According to HSE06, Al3 Br12 La1 (space group #152) has a calculated smallest valence-to-conduction band separation at the same k-point of 4.85 eV.